Computed values

Within DFT (r2SCAN), Cr<sub>4</sub>Fe [C2/m] is found to have a shear modulus G of 118 GPa, a Young modulus of 271 GPa, a lateral contraction ratio ν of 0.15, a theoretical density of 7.04 g/cm^3, an inverse volume compressibility of 129 GPa and a universal anisotropic index of 0.01.
EuPaP2 [R-3m] was studied in DFT (r2SCAN), where its unscreened free-carrier plasma energy ħω_p equals 1.87 eV, its minimum unscreened ħω_p over polarizations equals 1.79 eV, its first (lowest) plasmon energy equals 12.48 eV, its α<sub>s</sub> (opaque sample) equals 60 %, its fraction of daylight transmitted by a 10-nm-thick film equals 34 % and its hyperbolic bandwidth equals 0.00 eV.
Within DFT (r2SCAN), Y5GaS4 [I4/m] is found to have a L* value of 67, a CIELAB a* of 3, a b* value of 7 and a C* of 8.
Within r²SCAN+rVV10, RbLiI<sub>2</sub>Br<sub>6</sub> [P1] is found to have a volume of 35.2 Å^3/atom.